transition-state theory on r2SCAN+rVV10 gives the reaction RuCp2 → C10H9Ru* + H* (by C-H scission; RuCp2 = bis(cyclopentadienyl)ruthenium) at a full inhibitor layer of pyridine (bound by pyridine → pyridine*; 2.5 per nm²), less one molecule per cell, on bare Ru(0001) (1.57 nm² cell, gas at 10 Pa) (remark: not checked against measurements; assumes that the H is carried off; from a constrained structure, not a true saddle; with estimated vibrations) a log10(r_net / s⁻¹) per site at 150 °C, competing reactions neglected of 4.2, a log10(r_net / s⁻¹) per site at 250 °C, competing reactions neglected of 4.2 and a log10(r_net / s⁻¹) per site at 350 °C, competing reactions neglected of 4.1. r2SCAN+rVV10 gives Al,Ge-codoped polar orthorhombic (Pca2_1) Hf0.5Zr0.5O2 with Al on 12.5% and Ge on 6.25% of the cation sites and compensating vacancies on 3.12% of the O sites (stress-free, one quasi-random Hf13Zr13Al4Ge2O62 cell) (remark: the polar phase is strongly distorted) a mean net Bader charge of Al of 2.59 e, a mean net Bader charge of Hf of 2.71 e, a mean net Bader charge of Zr of 2.69 e, a mean net Bader charge of Ge of 2.52 e and a mean net Bader charge of O of -1.38 e. ωB97M-V//r2SCAN+rVV10 gives the reaction N-H* + HfCp2Cl2 → N-Hf(C5H5)2Cl* + HCl (HfCp2Cl2 = dichlorobis(cyclopentadienyl)hafnium) at a full inhibitor layer of acetylacetone (enol) (bound by Hacac + NH2* → C5H7O2* + NH3; 3.4 per nm²), less one molecule per cell, on a-Si3N4 with 4.3 NH2/nm² and 4.3 NH/nm² (1.16 nm² cell) (remark: not checked against measurements; its edge-sharing tetrahedra may be unusually reactive; one patch of a glass that a learned potential made; the slab has a lower form) a ΔE_rxn (separated reactants → separated products) of 1.93 eV. PBE0-D3(BJ)/SMD//B3LYP-D4 gives the aqueous-phase reaction of HF2⁻ with SiH2(OH)-SiF3 (Si cluster model) that breaks the Si-Si bond (3 further explicit waters, etchant at 1 mol/L, associative path) (remark: this method missed its lab check) a G(Int3) − G(separated reactants) at 25 °C (Int3: bond cleaved, new group on the centre) of 18.4 kJ/mol and a ΔG of the product complex vs. separated reactants (25 °C) of -90.0 kJ/mol. LAK on r2SCAN geometries gives an O atom (neighbours Ga at 1.88 Å (which has 3 O), Zn at 2.04 Å (4 O), Zn at 2.10 Å (4 O), Zn at 2.16 Å (5 O); 3.1 Å from the defect) at an O vacancy (charge +1; the missing O was bonded to 1 Ga and 2 Zn; nearest metals Zn at 1.7 Å, Ga at 1.7 Å, Zn at 2.3 Å, Zn at 2.6 Å and Ga at 3.3 Å) in amorphous mixed oxide of indium, gallium and zinc in the atomic proportions 1:3:6 (remark: a learned potential made the glass; this form is never the stable one in HSE06) a s-orbital spin population in the atom's PAW sphere of 0.004 electrons and a np↑ − np↓ within the atomic PAW sphere of 0.068 electrons. r2SCAN gives a Ga atom (bonded to 6 O at 1.88 to 2.27 Å) in Ga2O3 (amorphous) (defect-free, quenched sample 1) (remark: such values missed their lab check; a learned potential made the glass) a ⁷¹Ga quadrupolar coupling constant C_Q of 23.8 MHz and a quadrupolar asymmetry parameter ηQ of 0.88. DD-PBE0 on r2SCAN+rVV10 geometries predicts that a perovskite cell of 4 SrTiO3 units with co-substitution of 1 Sr by La and 1 Ti by Al (lowest arrangement found, (111) film at -2% biaxial strain, space group P1) (remark: not checked against measurements; for one orientation of the dopants) has a theoretical E_gap of 3.62 eV. r2SCAN+rVV10 gives TiO2(110) (rutile, initially clean) following 1:2 O-to-F exchange of 5.2 O/nm² (1.15 nm² cell) (remark: sensitive to the slab's thickness) a number of back bonds broken in the simulation cell of 0.0.